| Crystal | Symmetry | Case | Functional | Remark | Surface energy [J/m2] |
|---|---|---|---|---|---|
| AgNiSn₂(0001) slab | P-3m1, no. 164 | no spin | r²SCAN+rVV10 | - | 1.30 |
| NiPt4 | I4/m | (101) surface | r²SCAN | - | 1.95 |
| Fe₅Ge(0001) slab | P-3m1, no. 164 | - | r²SCAN+rVV10 | - | 2.27 |
| NiAs-type TiSb | P63/mmc | (20-23) surface | PBEsol | - | 1.23 |
| AlMg₈(30-1) slab | C2/m, no. 12 | - | r²SCAN+rVV10 | - | 0.77 |
| Pr2SiN3 | Cmce | (010) surface | r²SCAN | - | 0.93 |
| Ag₂Pd₇(0001) slab | P-31m, no. 162 | - | r²SCAN+rVV10 | - | 1.68 |
| post-perovskite GeMgO₃(011) slab | - | - | r²SCAN | - | 1.22 |
| As₁₆Be₈SiSn₇(114) slab | I-4, no. 82 | - | r²SCAN | - | 0.87 |
| CaF₆Mn₂(101) slab | P4₂/mnm, no. 136 | - | r²SCAN | - | 0.60 |
| Ga₂ScTh₂(201) slab | P4/mbm, no. 127 | - | r²SCAN | - | 1.34 |
| Au₃BaMg₂(20-21) slab | P6/mmm, no. 191 | - | r²SCAN | - | 0.66 |
| N₂Zr₅(110) slab | C2/c, no. 15 | - | r²SCAN | - | 2.03 |
| Nb₂O₃(201) slab | C2/c, no. 15 | - | r²SCAN | - | 1.70 |
| F₉K₂Nb₃(010) slab | C2/m, no. 12 | - | r²SCAN | - | 0.17 |
| Mo₃RbTe₃(11-20) slab | P6₃/m, no. 176 | - | r²SCAN+rVV10 | - | 0.34 |
| Cu₂LaMg₄(221) slab | P4₂/mnm, no. 136 | - | r²SCAN | - | 0.95 |
| La₅Sb₄Te(105) slab | Immm, no. 71 | - | r²SCAN+rVV10 | - | 0.67 |
| EuH2 | Pnma | (112) surface | r²SCAN | - | 0.76 |
| skutterudite CoSb₃(110) slab | - | no spin | r²SCAN | may be polar | 0.98 |
| Sm2Co15Ga2 | R-3m | (01-15) surface | r²SCAN | - | 1.98 |
| AsInTeZn(010) slab | Pmn2₁, no. 31 | - | r²SCAN+rVV10 | - | 0.41 |
| CuCd3Zn12Se16 | I-43m | (110) surface | r²SCAN | - | 0.40 |
| CGa₃N₃Si(120) slab | Pmn2₁, no. 31 | - | r²SCAN | - | 2.01 |
| MgNi₂P(110) slab | Pnma, no. 62 | no spin | r²SCAN | - | 1.48 |
| tetragonal Cl₅CsPb₂(102) slab | - | - | r²SCAN+rVV10 | - | 0.29 |
| AlIrMg₂(0001) slab | P6₃/mmc, no. 194 | - | r²SCAN | - | 0.91 |
| Rh₃SrZn₂(30-31) slab | P6/mmm, no. 191 | - | r²SCAN+rVV10 | - | 1.74 |
| As₂CdK₄(0001) slab | R-3m, no. 166 | - | r²SCAN+rVV10 | - | 0.22 |
| grattarolaite (Fe₃O₇P) | R3m, no. 160 | (02-21) face | r²SCAN+U | may be polar | 1.35 |
| Hf7TaC8 | Fm-3m | (100) surface | r²SCAN | - | 1.82 |
| AuIn₂Ni(10-10) slab | P-3m1, no. 164 | no spin | RPBE | - | 0.54 |